Calculated properties

Calculations on polar o-ZrO2 with 6.25% of the cations replaced by Fe and 1.56% of the O sites left vacant as compensation (zero stress, single Zr30Fe2O63 SQS, single domain, axis 1 ∥ long axis, axis 3 ∥ P (fluorite reference)) with r2SCAN (remark: not checked against measurements) yield a piezoelectric modulus e33 of -1.18 C/m2, a piezoelectric modulus e31 of -1.80 C/m2, a piezoelectric modulus e32 of -1.83 C/m2, a piezoelectric modulus e15 of -0.26 C/m2 and a piezoelectric modulus e24 of 0.82 C/m2.
With r2SCAN, we obtain for B-doped wurtzite Al0.67Sc0.33N with B on 16.7% of cation sites ((0001) film, biaxial strain ε = +2%, one Al24Sc16B8N48 quasirandom cell, no domain walls) (remark: not checked against measurements) a piezoelectric modulus e33 of 2.80 C/m2, a piezoelectric modulus e31 of -0.46 C/m2, a piezoelectric modulus e15 of -0.20 C/m2 and a thin-film piezoelectric stress constant e31,f (clamped) of -2.33 C/m2.